Simulation summary

ScNaNb2O7 in C2 by DFT (r2SCAN) (remark: doubtful) -> mean electron effective mass 2.32 electron masses
CrGaSe3 (chromium gallium selenide) in P21/m, no. 11, atomically thin sheet, 1 layer thick by rVV10 -> mean electron effective mass 0.36 electron masses
Tl2TeCl4Br2 in I4/m by DFT (r2SCAN) -> mean electron effective mass 0.78 electron masses
Zn4Sn4AsP5Sb2 in P1, no. 1 by HLE16 -> mean electron effective mass 0.07 electron masses